Computed values

Within PET-OMat-S (machine-learned potential), hexagonal thorium silicide ThSi (P6_3/mmc, #194) ([0001] axis strained by +3%, remaining dimensions unchanged) is found to have a frequency of the lowest Γ-point optical mode (negative values denote imaginary frequencies) of 67.06 cm⁻¹.
Within DFT (LDA), orthorhombic ordered Ga0.2Al0.8P (Imm2, #44) is found to have a frequency of the lowest Γ-point optical mode (negative values denote imaginary frequencies) of 90.29 cm⁻¹, a relative permittivity ε_r (electronic contribution, averaged over directions) of 8.753 and an orientationally averaged refractive index in the long-wavelength limit of 2.958.
trigonal magnesium titanium oxide Mg2TiO4 (P-3m1, #164) (using the Mg2SiO4 cell parameters) was studied in rigid-ion Morse (force field), where its frequency of the lowest Γ-point optical mode (negative values denote imaginary frequencies) equals 38.24 cm⁻¹.
Within r2SCAN+D3(BJ), anatase O2Ti (ε_biax = +2% in the (001) plane) is found to have a frequency of the lowest Γ-point optical mode (negative values denote imaginary frequencies) of 100.3 cm⁻¹, a relative permittivity ε_r (electronic contribution, averaged over directions) of 6.061, an orientationally averaged refractive index in the long-wavelength limit of 2.462 and a n_e − n_o of -0.067. When unstrained O2Ti (anatase, I41/amd) is measured, the electronic permittivity is 6.25 (at 600 nm), the refractive index is 2.554 (at 589 nm) and the size of the birefringence is 0.07 (single crystal, at 589 nm).
Within DFT-PBEsol, monoclinic Ge2Si (C2/m, #12) (ε_biax = -0.5% in the (001) plane) is found to have a frequency of the lowest Γ-point optical mode (negative values denote imaginary frequencies) of 81.33 cm⁻¹.
Within vdW-DF-cx, 2H-S2Sn (ε_biax = +1% in the (0001) plane) is found to have a frequency of the lowest Γ-point optical mode (negative values denote imaginary frequencies) of 197.8 cm⁻¹.
Within DFT-PBEsol, cubic Re-Pd-Ag-In compound RePdAgIn (F-43m, #216) is found to have a frequency of the lowest Γ-point optical mode (negative values denote imaginary frequencies) of 104.3 cm⁻¹.
trigonal ordered CdS0.5Se0.5 (P3m1, #156) was studied in DFT-PBE, where its frequency of the lowest Γ-point optical mode (negative values denote imaginary frequencies) equals 35.71 cm⁻¹.
Within SevenNet-l3i5 (machine-learned potential), trigonal Ni-Cu-Al compound NiCuAl3 (P-3m1, #164) is found to have a frequency of the lowest Γ-point optical mode (negative values denote imaginary frequencies) of 74.38 cm⁻¹.
L12 LaSn3 was studied in DFT (LDA), where its frequency of the lowest Γ-point optical mode (negative values denote imaginary frequencies) equals 51.20 cm⁻¹.
Within MACE-MPA-0+D3(BJ) (machine-learned potential), rhombohedral indium gallium aluminum oxide InGaAl2O6 (R3, #146) is found to have a frequency of the lowest Γ-point optical mode (negative values denote imaginary frequencies) of 162.9 cm⁻¹.
Within DFT-PBE, tetragonal BiCa4OP (I4mm, #107) is found to have a frequency of the lowest Γ-point optical mode (negative values denote imaginary frequencies) of 76.95 cm⁻¹.
cinnabar HgTe (at 0.5 GPa) was studied in DFT-PBEsol, where its frequency of the lowest Γ-point optical mode (negative values denote imaginary frequencies) equals 22.47 cm⁻¹.
Within PET-OMAD-S (machine-learned potential), rhombohedral ordered Zn3P0.5As1.5 (R-3m, #166) is found to have a frequency of the lowest Γ-point optical mode (negative values denote imaginary frequencies) of -68.73 cm⁻¹.
Within Stillinger-Weber (force field), cubic ordered HgTe0.75Se0.25 (P-43m, #215) is found to have a frequency of the lowest Γ-point optical mode (negative values denote imaginary frequencies) of 53.43 cm⁻¹.
tetragonal manganese nickel nitride Mn3NiN (P4/mmm, #123) was studied in PET-OMat-S (machine-learned potential), where its frequency of the lowest Γ-point optical mode (negative values denote imaginary frequencies) equals 109.7 cm⁻¹.
Within CHGNet 0.3.0 (machine-learned potential), tetragonal niobium arsenide NbAs (I4_1md, #109) (+2.4% biaxial (001) strain at constant perpendicular cell length) is found to have a frequency of the lowest Γ-point optical mode (negative values denote imaginary frequencies) of 64.56 cm⁻¹.
Within PET-OMat-S (machine-learned potential), PtS2 (Fd-3m) (on the lattice of SnS2) is found to have a frequency of the lowest Γ-point optical mode (negative values denote imaginary frequencies) of 98.83 cm⁻¹.
Within SevenNet-l3i5 (machine-learned potential), BaSrNb2O6 (P4/mmm) is found to have a frequency of the lowest Γ-point optical mode (negative values denote imaginary frequencies) of 62.23 cm⁻¹.
NbCu (P4/mmm) was studied in PET-OMAD-S (machine-learned potential), where its frequency of the lowest Γ-point optical mode (negative values denote imaginary frequencies) equals 170.9 cm⁻¹.
Within DFT-PBEsol, hexagonal lutetium indium gallium oxide Lu2InGaO6 (P-6m2, #187) is found to have a frequency of the lowest Γ-point optical mode (negative values denote imaginary frequencies) of -59.00 cm⁻¹.
cubic bismuth telluride BiTe (Fm-3m, #225) (ε_biax = +1.5% in the (110) plane) was studied in DFT (LDA), where its frequency of the lowest Γ-point optical mode (negative values denote imaginary frequencies) equals 97.41 cm⁻¹.
stage-1 C6Li (ε_biax = +3% in the (0001) plane) was studied in PET-OMAD-S (machine-learned potential), where its frequency of the lowest Γ-point optical mode (negative values denote imaginary frequencies) equals 275.4 cm⁻¹.
Within DFT-PBE, rhombohedral ordered Sn0.75Si0.25O2 (R-3, #148) is found to have a frequency of the lowest Γ-point optical mode (negative values denote imaginary frequencies) of 96.74 cm⁻¹.